{"compound": "rutile magnesium fluoride", "system": "La on the Mg site", "method": "DD-RSH-CAM", "remark": "this charge state isn't settled", "distance between La and its nearest neighbor F in the +1 charge state [Å]": 2.25, "off-centre displacement of the La atom at charge +1 [Å]": 0.28, "distance between La and its nearest neighbor F in the 0 charge state [Å]": 2.30, "off-centre displacement of the La atom at charge 0 [Å]": 0.01, "distance between La and its nearest neighbor F in the -1 charge state [Å]": 2.26, "off-centre displacement of the La atom at charge -1 [Å]": 0.34}